Computed values

Compound; Case; Theory; Remark; Result
MoF₃ on (110)-oriented tetragonal MoSi₂ with a mixed Mo/Si terminating layer; -; rev-vdW-DF2; -; "zero-point energy change on adsorption 0.03 eV; net Bader charge on the adsorbate -0.79 e; work function change on adsorption (one adsorbate per 1.25 nm²) 1.00 eV; highest harmonic wavenumber of the adsorbate 600 cm-1"
Hhfac adsorbed on Ir(211); Hhfac: hexafluoroacetylacetone (enol); rev-vdW-DF2; -; "zero-point energy change on adsorption -0.01 eV; net Bader charge on the adsorbate -0.59 e; work function change on adsorption (one adsorbate per 1.82 nm²) 0.16 eV; highest harmonic wavenumber of the adsorbate 3190 cm-1"
MoOCl₃ adsorbed on the Si-terminated Mo₃Si(110) surface; -; rev-vdW-DF2; -; "zero-point energy change on adsorption 0.03 eV; net Bader charge on the adsorbate -2.11 e; work function change on adsorption (one adsorbate per 1.35 nm²) 0.53 eV; highest harmonic wavenumber of the adsorbate 574 cm-1"
Ni(CH2CHCH2)Cp adsorbed on Ni-terminated δ-Ni2Si(100) (axes b < a < c); -; rev-vdW-DF2; -; "zero-point energy change on adsorption -0.06 eV; net Bader charge on the adsorbate -0.56 e; work function change on adsorption (one adsorbate per 1.05 nm²) -0.88 eV; highest harmonic wavenumber of the adsorbate 3091 cm-1"
HCN/Al₃Sc(111) with mixed Al/Sc termination; -; rev-vdW-DF2; -; "zero-point energy change on adsorption 0.03 eV; net Bader charge on the adsorbate -2.71 e; work function change on adsorption (one adsorbate per 1.16 nm²) -0.16 eV; highest harmonic wavenumber of the adsorbate 2870 cm-1"
iPr-dad adsorbed on Si-terminated CoSi2(111); iPr-dad: 1,4-diisopropyl-1,4-diazabutadiene; rev-vdW-DF2; -; "zero-point energy change on adsorption 0.08 eV; net Bader charge on the adsorbate -1.28 e; work function change on adsorption (one adsorbate per 1.49 nm²) -0.97 eV; highest harmonic wavenumber of the adsorbate 3067 cm-1"
HN(CH₃)₂* on Ru(0001); -; rev-vdW-DF2; -; "zero-point energy change on adsorption 0.06 eV; net Bader charge on the adsorbate 0.10 e; work function change on adsorption (one adsorbate per 1.02 nm²) -1.06 eV; highest harmonic wavenumber of the adsorbate 3287 cm-1"
Mo(CO)6 adsorbed on Mo(110); -; rev-vdW-DF2; -; "zero-point energy change on adsorption -0.11 eV; net Bader charge on the adsorbate -3.26 e; work function change on adsorption (one adsorbate per 1.75 nm²) 0.27 eV; highest harmonic wavenumber of the adsorbate 2017 cm-1"
Al(dmap)(CH3)2 adsorbed on Al/Ni-terminated NiAl(110); dmap: 1-dimethylamino-2-propoxide; rev-vdW-DF2; -; "zero-point energy change on adsorption 0 eV; net Bader charge on the adsorbate -0.32 e; work function change on adsorption (one adsorbate per 1.64 nm²) -0.74 eV; highest harmonic wavenumber of the adsorbate 3026 cm-1"
Al(C₂H₅)₂I adsorbed on the Al-terminated Al₃Ti(110) surface; -; rev-vdW-DF2; some starts fell apart, so it may be short-lived; "zero-point energy change on adsorption -0.01 eV; net Bader charge on the adsorbate -0.61 e; work function change on adsorption (one adsorbate per 1.4 nm²) 0.24 eV; highest harmonic wavenumber of the adsorbate 2997 cm-1"
Al(N(CH3)2)2(acac) adsorbed on Al-terminated RuAl(100); acac: acetylacetonate; rev-vdW-DF2; -; "zero-point energy change on adsorption 0.01 eV; net Bader charge on the adsorbate -1.88 e; work function change on adsorption (one adsorbate per 1.61 nm²) -0.23 eV; highest harmonic wavenumber of the adsorbate 3048 cm-1"
BH2Cl adsorbed on Rh(211); -; rev-vdW-DF2; -; "zero-point energy change on adsorption -0.03 eV; net Bader charge on the adsorbate -0.15 e; work function change on adsorption (one adsorbate per 1.07 nm²) -0.10 eV; highest harmonic wavenumber of the adsorbate 1686 cm-1"